First-principles data

compound; functional; remark; result
a-Ge–As–Te–Se (31 at.% Ge, 13 at.% As, 44 at.% Te and 12 at.% Se); r2SCAN+rVV10; a learned potential made the glass; "mass density 5.196 g/cm^3; Young's modulus 22.931 GPa; ⟨CN⟩ 2.760; avg. bond length 2.590 Å; energy of formation ΔE_f 0.023 eV per atom"
a-Si-Al-O-N (cation ratio Si:Al = 62:38, N/(N+O) = 0.43); r2SCAN+rVV10; a learned potential made the glass; "electronic dielectric constant ε_el 3.20; ε_s 7.70"
a-Ge–Te–Se (33 at.% Ge, 35 at.% Te and 32 at.% Se); r2SCAN with HSE06's shift; "a learned potential made the glass; this method failed a lab check: Tauc gap, between like materials"; computed Tauc band gap 0.793 eV
a-HfAlZrOx (Hf:Al:Zr = 76:12:12); r2SCAN+rVV10; "a learned potential made the glass; this method failed its lab check; its conductivities tend to be low"; thermal conductivity at 600 K from Allen-Feldman theory 1.05 W m⁻¹ K⁻¹